Calculated properties

* SiH2(NHtBu)2 adsorbed on fluorinated monoclinic ZrO2(-111), with 18.0 F per nm², coverage 0.75 per nm², intact: r2SCAN+rVV10 (remark: the surface is metastable, as it has a lower form; a bond of the surface opens) E_def(surface) 0.34 eV, adsorbate contribution to the deformation energy 0.32 eV, interaction energy of adsorbate and substrate frozen in their adsorbed geometries -1.75 eV, nonlocal dispersion component of E_ads -0.64 eV
* Si(OEt)4 adsorbed on hydroxylated α-Al2O3(0001), with 15.3 bridging OH per nm², not dissociated, surface concentration 0.73E14 cm-2: r2SCAN+rVV10 E_def(surface) 0.07 eV, adsorbate contribution to the deformation energy 0.10 eV, interaction energy of adsorbate and substrate frozen in their adsorbed geometries -1.29 eV, nonlocal dispersion component of E_ads -0.64 eV